Computed values

According to harmonic transition-state theory on rev-vdW-DF2, scission of surface-bound COH into surface-bound OH and a carbon adatom on Ru(0001) (remark: this method missed its lab check on barriers) has a 200 °C forward rate constant, log10(k/s⁻¹) of 0.5, a 300 °C forward rate constant, log10(k/s⁻¹) of 2.5, a 400 °C forward rate constant, log10(k/s⁻¹) of 4.0 and a log10(k$_{rev}$/s⁻¹) at 300 °C, per site at unit coverages of 0.6.
According to harmonic transition-state theory on RPBE//rev-vdW-DF2, the surface reaction MoO$_2$Br$_2$_ads → MoOBr$_2$_ads + O_ads on Mo(110) with 10.7 × 10¹⁴ cm⁻² of preadsorbed NH (supercell area of 1.12 nm²) (remark: the layer rearranges into a higher form than its reference, and a lower one may exist; no saddle, and the path may rise further; may be too fast, as any rise to the separated fragments isn't counted) has a 200 °C forward rate constant, log10(k/s⁻¹) of 2.5, a 300 °C forward rate constant, log10(k/s⁻¹) of 4.3, a 400 °C forward rate constant, log10(k/s⁻¹) of 5.5 and a log10 of the reactive uptake coefficient at 300 °C, excluding site blocking by the layer of -4.6.